Simulation summary

compound	symmetry	system	functional	remark	result
V_O–S complex near the a-Al2O3/a-InGaZnO4 interface	-	0.7 Å from interface 2 on the amorphous InGaZnO4 side	hybrid DFT (HSE06)	one site in one model; this method missed its lab check	a_iso (33S, atom with the most spin, q = +3) 26.7 MHz
CO2(ads) on clean Cu(111)	-	non-dissociative adsorption, θ = 1.14 nm⁻²	r2SCAN+rVV10	this method missed its lab check	E_ads (negative for stable adsorption) -0.22 eV
reaction Mo(CH2CHCH2)Cp(CO)2* → Mo(cyclo[CCHCHCHCH])(CH2CHCH2)(CO)2* + H* on Mo(110) precovered with 1.7 (Cp) per nm²	-	1.75 nm² surface supercell	harmonic transition-state theory on optB88-vdW//rev-vdW-DF2	the same calculation in rev-vdW-DF2 missed its lab check on clean surfaces' barriers; an adsorbed state may be short-lived; may be too fast, as any rise to the separated fragments isn't counted	200 °C forward rate constant, log10(k/s⁻¹) -0.1; 300 °C forward rate constant, log10(k/s⁻¹) 2.1; 400 °C forward rate constant, log10(k/s⁻¹) 3.7
amorphous InGaZnO4 of low density (5.53 g/cm³)	-	O atom (bonded to 3 Ga; to 3 Ga and 1 Zn without the defect; 3.30 Å from the defect) at an O vacancy holding two H (charge 0; as two H on metals; the missing O was bonded to 1 In, 1 Ga and 1 Zn; nearest metals Zn at 2.6 Å, In at 2.6 Å, Ga at 2.7 Å, Zn at 2.9 Å and Zn at 3.2 Å)	LAK on r2SCAN geometries	such values missed their lab check; a learned potential made the glass	¹⁷O quadrupolar coupling constant C_Q 4.15 MHz
amorphous oxide of In and Zn in the atomic ratio 1:1	-	O atom (neighbours Zn at 2.05 Å (which has 4 O), In at 2.11 Å (4 O), Zn at 2.14 Å (5 O), Zn at 2.14 Å (5 O); 2.36 Å from the defect) at an O vacancy holding one H (charge -1; as H on metal; the missing O was bonded to 3 In and 1 Zn; nearest metals In at 1.7 Å, In at 2.3 Å, In at 2.5 Å, In at 2.5 Å and Zn at 3.5 Å)	HSE06 on r2SCAN geometries	such values missed their lab check; a learned potential made the glass; it may ionize in a larger cell; metals trap two of the electrons, and in HSE06 such forms are almost never as stable as charge +1	¹⁷O quadrupolar coupling constant C_Q -3.43 MHz; η_Q 0.66
amorphous SiO2 with 4.1×10¹⁴ OH/cm²	-	reaction O-[C4H12NSi]* + HfCl4 → O-HfCl3* + [C4H12NSi]Cl at a full inhibitor layer of bis(dimethylamino)dimethylsilane (bound by SiMe2(NMe2)2 + H* → SiC4H12N* + C2H7N; 2.1 per nm²), 1.45 nm² surface unit cell	HSE06-D3(BJ)//r2SCAN+rVV10	not checked against measurements; one patch of a glass that a learned potential made; other bonds change too; the slab has a lower form	E(adsorbed products) − E(separated reactants) -0.80 eV; overall reaction energy, separated reactants to separated products -0.10 eV
the transition state of the gas-phase reaction Hf(N(CH3)2)3Cp + Si(OH)(NH2)3 → Hf(OSi(NH2)3)(N(CH3)2)3 + CpH	-	singlet path; second reactant: a molecular model of a silanol on nitride; surface modeled: silicon nitride	ωB97X-D3(BJ)	another of the model's groups binds in the highest saddle, which may lie too low	modulus of the imaginary frequency ω‡ 1365 cm^-1; additional inter-reactant Hf–N bond distance 2.49 Å; Hf-N Mayer bond order (extra bond between the reactants) 0.37; net charge of the first reactant fragment from Hirshfeld population analysis -0.09 e
ordered Ge0.25Si0.75	P-4m2	Bi_Ge center, atomically ordered alloy, growth limit most favourable to defect formation, bismuth and germanium chemical potentials of 0 and 0 eV, respectively, measured from the elements	r2SCAN with HSE06 band edges	not checked against measurements	formation energy at the VBM for charge state +1 0.92 eV; formation energy at the VBM for charge state 0 1.77 eV; formation energy with the Fermi level at midgap 1.38 eV
AlMe2Cl adsorbed on GaN(0001), with OH on three in four of the top Ga atoms and H2O on the rest	-	non-dissociative adsorption, θ = 0.95 nm⁻²	HSE06-D3//r2SCAN+rVV10	not checked against measurements; the slab has an unscreened polarization field; counts from the monomer, though the vapour can be largely dimers; the surface is metastable, as it has a lower form	E_ads (negative for stable adsorption) -1.80 eV
N on O's site in amorphous Ga-Zn oxide (Ga:Zn = 2:1)	-	at an O site originally bonded to Ga at 1.84 Å, Ga at 1.86 Å, Ga at 1.89 Å	DD-PBE0	a learned potential made the glass; not checked against measurements, and a related check on crystals missed; one site in one model	reaction energy for filling the oxygen vacancy with ½N2 (charge state 0 → -1, Fermi level at the CBM, negative if favorable) -1.71 eV; reaction energy for filling the oxygen vacancy with ½N2 (charge state +2 → -1, Fermi level at the CBM, negative if favorable) -3.97 eV
a free-standing (100) film of 8 cation layers cut from tetragonal (P42/nmc) HfO2	-	indexed on a 3.6 × 3.6 × 5.2 Å cell, bare	r2SCAN+rVV10	not checked against measurements; the film left that phase as it relaxed, and what it became depends on the search	mean cation q_Bader (cation layer 1 from the surface, two-face average) 2.60 e; mean cation q_Bader (cation layer 2 from the surface, two-face average) 2.63 e; mean cation q_Bader (cation layer 3 from the surface, two-face average) 2.64 e; mean cation q_Bader (cation layer 4 from the surface, two-face average) 2.65 e
gas-phase dissociative electron attachment e⁻ + imidazole → C3H3N2 (SMILES C1=CN=C[N]1) + H⁻	-	-	PBE0-D3(BJ)//ωB97X-D3(BJ)	not checked against measurements	minimum energy thermochemically required for the reaction at 0 K 3.45 eV
Mg segregant at the Σ11 (113)[1-10] STGB in fcc Al	-	one solute per 0.93 nm² of boundary area	DFT (r2SCAN)	only its sign was checked against measurements	Rice-Wang embrittlement energy per solute atom, signed negative for embrittlers and positive for cohesion enhancers, solute at its lowest-energy site on either fracture surface -0.24 eV; ΔW_sep per unit area with the solute on its preferred fracture surface, at the most stable site -0.04 J m⁻²
diffusion of the Si vacancy along the (101) twin boundary in MnP-type NiSi	-	-	DFT (r2SCAN)	not checked against measurements	segregation energy referenced to the identical defect in bulk NiSi (negative values favor segregation) 0.07 eV
β-Si3N4(0001) with 6.0 surface NH2 and 6.0 surface NH species per square nanometre	-	reaction N-H* + Sn(NMe2)4 → N-Sn(NMe2)3* + HNMe2 (first ligand exchange), surface cell area 1.50 nm²	HSE06-D3(BJ)//r2SCAN+rVV10	not checked against measurements; includes a rearrangement after desorption	desorption energy of the gaseous product -0.50 eV
F⁺ fragment ion production via e⁻ + CF3CHFCF3 → CF3CHFCF2 + F⁺ + 2e⁻ in the gas phase	-	parent molecule: 1,1,1,2,3,3,3-heptafluoropropane	r2SCAN-D4//ωB97X-D3(BJ)	-	minimum energy thermochemically required for the reaction at 0 K 22.67 eV